Q: What does v2-sregTM give for Ni12Pd3Fe in P4/mmm, #123?
A: The magnetization M is 0.76 μB/atom.

Q: What does r²SCAN give for Ta4Zr2TiHfGe4 in P4mm, #99 (+1% uniaxial strain parallel to [100])?
A: The average volume per atom is 18.2 Å³ per atom.

Task: estimate the GGA-PBEsol result for TaPtSi in Pnma.
Answer: mean density of states in a window of roughly ±0.4 eV centred on E_F 0.519 states/eV per atom

Task: estimate the r²SCAN result for NiIr3La2P4 in P-4m2, #115 ([110], [001] shear strain component = +1.2%) (remark: doubtful: the cell's symmetry or starting geometry may have kept it from a lower structure).
Answer: mean distance to the closest neighbouring atom 2.542 angstrom, min. P–1NN distance 2.360 angstrom and maximum first-shell P–neighbour separation r_max 2.463 angstrom

Task: estimate the LDA result for molybdenum diphosphide (MoP2) in Cmc2_1, #36 (9 GPa).
Answer: mean density of states in a window of roughly ±0.2 eV centred on E_F 0.154 states/eV per atom

Task: estimate the LDA result for SnZnCu2Se2Te2 in C2, #5 (+0.75% uniaxial strain parallel to [001]).
Answer: mean density of states in a window of roughly ±0.2 eV centred on E_F 0.106 states/eV per atom

Q: What does rVV10 give for In2Pb2S3Po2 in P-3m1, #164?
A: The mean density of states in a window of roughly ±0.2 eV centred on E_F is 0.217 states/eV per atom.

Q: What does vdW-DF-C09 give for strontium orthogermanate (Sr2GeO4) in P2_1/c, #14?
A: The calculated band-gap energy is 3.68 eV.